Calculated properties

MnFe3B4 (Pmm2, #25), Ru at the Fe position (RuFe) (site 3 of 3), 1 out of 12; PET-OMat-S (machine-learned potential); substitution energy E_sub 0.71 eV
ScNiZn4 (Pmma, #51), W at the Sc position (WSc), 1 out of 4; optB88-vdW (remark: doubtful: it includes the strain energy of another functional's geometry); substitution energy E_sub 3.06 eV
In4NPAs2 (Pm, #6), O at the P position (OP), 1 out of 4; BLYP (remark: doubtful: it includes the strain energy of another functional's geometry); substitution energy E_sub -1.71 eV
CdRh2O4 (I41/amd, #141), Pt at the Rh position (PtRh), 1 out of 8; vdW-DF-cx; substitution energy E_sub 1.68 eV